Calculations on monoclinic P21/c Hf0.25Zr0.75O2 with 6.25% cation-site Ba doping and 3.12% of O sites vacant for charge compensation (stress-free, one quasi-random Zr23Hf7Ba2O62 cell) with r²SCAN+rVV10 yield a crystallographic density of 6.795 g/cm^3 and an effective polar phonon frequency of 333 1/cm.

With r²SCAN+rVV10, we obtain for P42/nmc HfO2 containing 12.5 cation% Ta and compensating cation vacancies on 3.12% of the cation sites (stress-free, one quasi-random Hf27Ta4O64 cell) (remark: the tetragonal cell is distorted, and is tetragonal only on average) a crystallographic density of 10.332 g/cm^3 and an effective polar phonon frequency of 217 1/cm.

Calculations on Ca,Nb-codoped polar orthorhombic ZrO2 (Pca2₁) with 3.12% Ca and 6.25% Nb on the cation sites (stress-free, one quasi-random Zr29Nb2CaO64 cell) with r²SCAN+rVV10 yield a crystallographic density of 5.969 g/cm^3 and an effective polar phonon frequency of 302 1/cm.

Calculations on wurtzite AlN alloyed with Ca and Ti at 8.33% and 8.33% of the cation sites, respectively ((0001) film at +2% biaxial strain, one quasi-random Al40Ca4Ti4N48 cell) with r²SCAN+rVV10 yield a crystallographic density of 3.236 g/cm^3, an effective IR-active phonon frequency for E ⊥ c of 595 1/cm and an effective polar phonon frequency for E ∥ c of 525 1/cm.

With rev-vdW-DF2, we obtain for solid Fe(C6H5O)(C5H5) (C6H5O has SMILES [O-]C=C1C=CC=C1) (molecular crystal, space group P212121, 4 formula units per primitive cell) a dens. of 1.674 g/cm^3, a shortest cell axis length of 7.637 Å, a second-longest unit-cell edge of 10.176 Å, a longest lattice parameter of 10.927 Å and a Γ-point frequency of the lowest optical branch of 32 1/cm.

Calculations on the tetragonal (P42/nmc) phase of HfO2 doped with Y on 12.5% of cation sites, with 3.12% of the O sites vacant for charge compensation (stress-free, one quasi-random Hf28Y4O62 cell) with r²SCAN+rVV10 (remark: the tetragonal cell is distorted, and is tetragonal only on average) yield a crystallographic density of 9.868 g/cm^3.

With r²SCAN+rVV10, we obtain for polar orthorhombic (Pca21) Hf0.5Zr0.5O2 with Fe on 18.8% of the cation sites and compensating vacancies on 4.69% of the O sites (stress-free, one quasi-random Hf13Zr13Fe6O61 cell) (remark: an electronic state is unsure) a crystallographic density of 7.598 g/cm^3 and an effective polar phonon frequency of 297 1/cm.

Calculations on polar orthorhombic Hf0.5Zr0.5O2 (space group 29) with cation-site Sr at 3.12% and compensating O vacancies on 1.56% of the O sublattice ((111) film at +2% biaxial strain, one quasi-random Zr16Hf15SrO63 cell) with r²SCAN+rVV10 yield a crystallographic density of 7.864 g/cm^3 and an effective polar phonon frequency of 281 1/cm.

With r²SCAN+rVV10, we obtain for B4 Zn0.67Mg0.33O with 8.33% Se occupancy of the anion site (stress-free, one quasi-random Zn32Mg16O44Se4 cell) a crystallographic density of 4.890 g/cm^3, an effective IR-active phonon frequency for E ⊥ c of 416 1/cm and an effective polar phonon frequency for E ∥ c of 381 1/cm.

With r²SCAN+rVV10, we obtain for wurtzite AlN alloyed with Ca and Zr at 16.7% and 16.7% of the cation sites, respectively ((0001) film at -1% biaxial strain, one quasi-random Al32Ca8Zr8N48 cell) a crystallographic density of 3.710 g/cm^3, an effective IR-active phonon frequency for E ⊥ c of 560 1/cm and an effective polar phonon frequency for E ∥ c of 474 1/cm.

With r²SCAN+rVV10, we obtain for Pca2_1 Hf0.5Zr0.5O2:(Al,Y) with 3.12% Al and 3.12% Y on the cation sublattice and 1.56% charge-compensating V_O on the O sublattice (stress-free, one quasi-random Hf15Zr15AlYO63 cell) a crystallographic density of 7.962 g/cm^3 and an effective polar phonon frequency of 302 1/cm.

Calculations on solid Hf(hmds)2Cl2 (molecular crystal, space group P212121, 4 formula units per primitive cell, hypothetical packing copied from the Ti analogue) with rev-vdW-DF2 (remark: the real compound may be bridged, and far less volatile) yield a dens. of 1.549 g/cm^3, a shortest cell axis length of 12.562 Å, a second-longest unit-cell edge of 13.250 Å and a longest lattice parameter of 14.690 Å.

With r²SCAN+rVV10, we obtain for wurtzite AlN alloyed with La at 16.7% of the cation sites ((0001) film at +3% biaxial strain, one quasi-random Al40La8N48 cell) a crystallographic density of 4.026 g/cm^3, an effective IR-active phonon frequency for E ⊥ c of 484 1/cm and an effective polar phonon frequency for E ∥ c of 458 1/cm.

With rev-vdW-DF2, we obtain for solid Al(C2H7N)H3 (SMILES of C2H7N: CNC) (molecular crystal, space group P21/c, 4 formula units per primitive cell) a dens. of 0.942 g/cm^3, a lattice repeat distance along the unique axis of 5.928 Å and a Γ-point frequency of the lowest optical branch of 38 1/cm.

Calculations on tetragonal (P42/nmc) ZrO2 with Ca on 6.25% of the cation sites and compensating vacancies on 3.12% of the O sites (clamped to the polar phase's (111) plane at +2% biaxial strain, in its own lowest orientation, one quasi-random Zr30Ca2O62 cell) with r²SCAN+rVV10 (remark: the tetragonal cell is distorted, and is tetragonal only on average) yield a crystallographic density of 5.751 g/cm^3 and an effective polar phonon frequency of 248 1/cm.

With r²SCAN+rVV10, we obtain for the P21/c polymorph of HfO2 with an overall cation-site Al occupancy of 12.5%, a compensating O-site vacancy fraction of 3.12% and the dopants ordered to fill contiguous cation planes one at a time, perpendicular to the polar polymorph's c axis (stress-free, Hf28Al4O62 cell) a crystallographic density of 9.377 g/cm^3 and an effective polar phonon frequency of 339 1/cm.

With r²SCAN+rVV10, we obtain for wurtzite AlN alloyed with Lu at 50% of the cation sites (stress-free, one quasi-random Al24Lu24N48 cell) a crystallographic density of 7.326 g/cm^3, an effective IR-active phonon frequency for E ⊥ c of 526 1/cm and an effective polar phonon frequency for E ∥ c of 430 1/cm.

Calculations on H atoms dispersed at random in the lattice interstices of Al (space group Fm-3m) (5.8 per 100 lattice sites) with PBEsol yield a volumetric mass density of 2.73 g/cm^3 and a volume change relative to the perfect crystal with the same number of lattice sites (uncertainty at least 0.5 percentage points) of 1.4 %.

Calculations on solid Ta(C5H15N2Si)2(C6F5N)Cl (C5H15N2Si has SMILES CN(C)[N-][Si](C)(C)C, C6F5N has SMILES [N-2]c1c(F)c(F)c(F)c(F)c1F) (molecular crystal, space group P21/c, 4 formula units per primitive cell) with rev-vdW-DF2 yield a dens. of 1.713 g/cm^3 and a lattice repeat distance along the unique axis of 7.838 Å.

Calculations on monoclinic P21/c HfO2 with 9.38% cation-site Zn doping and 4.69% of O sites vacant for charge compensation (stress-free, one quasi-random Hf29Zn3O61 cell) with r²SCAN+rVV10 yield a crystallographic density of 9.665 g/cm^3 and an effective polar phonon frequency of 337 1/cm.

Calculations on monoclinic P21/c Hf0.5Zr0.5O2 with 6.25% cation-site Ca doping and 3.12% of O sites vacant for charge compensation (clamped to the polar phase's (001) plane at 0% biaxial strain, in its own lowest orientation, one quasi-random Hf15Zr15Ca2O62 cell) with r²SCAN+rVV10 yield a crystallographic density of 7.658 g/cm^3 and an effective polar phonon frequency of 345 1/cm.

With r²SCAN+rVV10, we obtain for monoclinic Hf0.5Zr0.5O2 (P21/c) (clamped to the polar phase's (001) plane at +2% biaxial strain, in its own lowest orientation, one quasi-random Hf16Zr16O64 cell) a crystallographic density of 7.952 g/cm^3 and an effective polar phonon frequency of 349 1/cm.

With r²SCAN+rVV10, we obtain for calcium and tungsten co-doped tetragonal-phase ZrO2 (P42/nmc), at 6.25% and 6.25% of cation sites, respectively (stress-free, one quasi-random Zr28Ca2W2O64 cell) a crystallographic density of 6.143 g/cm^3 and an effective polar phonon frequency of 217 1/cm.

With r²SCAN+rVV10, we obtain for wurtzite ZnO alloyed with Na and Ga at 8.33% and 8.33% of the cation sites, respectively (stress-free, one quasi-random Zn40Na4Ga4O48 cell) a crystallographic density of 5.453 g/cm^3, an effective IR-active phonon frequency for E ⊥ c of 390 1/cm and an effective polar phonon frequency for E ∥ c of 362 1/cm.

Calculations on polar orthorhombic Hf0.5Zr0.5O2 (space group 29) with cation-site Ga at 12.5% and compensating O vacancies on 3.12% of the O sublattice (stress-free, one quasi-random Hf14Zr14Ga4O62 cell) with r²SCAN+rVV10 yield a crystallographic density of 7.861 g/cm^3 and an effective polar phonon frequency of 289 1/cm.

Calculations on randomly distributed Ti vacancies in TiAl3 (space group I4/mmm) (D022 structure, 3.1 per 100 lattice sites, or 12% of the Ti sites) with PBEsol yield a volumetric mass density of 3.29 g/cm^3 and a volume change relative to the perfect crystal with the same number of lattice sites (uncertainty at least 0.5 percentage points) of -0.4 %.

With r²SCAN+rVV10, we obtain for organosilicate glass (SiCOH) with two methyl groups to three Si (remark: the glass is a bond-switching model) a mass-to-volume ratio of 1.60 g/cm^3.

With r²SCAN+rVV10, we obtain for wurtzite Al0.67Sc0.33N with Zn on 4.17% of the cation sites and Hf on 4.17% of the cation sites (stress-free, one quasi-random Al28Sc16Hf2Zn2N48 cell) a crystallographic density of 3.884 g/cm^3, an effective IR-active phonon frequency for E ⊥ c of 600 1/cm and an effective polar phonon frequency for E ∥ c of 471 1/cm.

Calculations on wurtzite AlN alloyed with Ca and Hf at 16.7% and 16.7% of the cation sites, respectively ((0001) film at 0% biaxial strain, one quasi-random Al32Ca8Hf8N48 cell) with r²SCAN+rVV10 yield a crystallographic density of 4.693 g/cm^3, an effective IR-active phonon frequency for E ⊥ c of 564 1/cm and an effective polar phonon frequency for E ∥ c of 471 1/cm.

Calculations on wurtzite AlN alloyed with Zn and Zr at 8.33% and 8.33% of the cation sites, respectively ((0001) film at -1% biaxial strain, one quasi-random Al40Zn4Zr4N48 cell) with r²SCAN+rVV10 yield a crystallographic density of 3.835 g/cm^3, an effective IR-active phonon frequency for E ⊥ c of 641 1/cm and an effective polar phonon frequency for E ∥ c of 542 1/cm.

With r²SCAN+rVV10, we obtain for monoclinic (P21/c) ZrO2 with Ti on 6.25% of the cation sites (clamped to the polar phase's (001) plane at 0% biaxial strain, in its own lowest orientation, one quasi-random Zr30Ti2O64 cell) a crystallographic density of 5.809 g/cm^3 and an effective polar phonon frequency of 341 1/cm.

With rev-vdW-DF2, we obtain for solid Ta2(NEt2)4Cl6 (molecular crystal, space group P-1, 2 formula units per primitive cell) a dens. of 2.042 g/cm^3.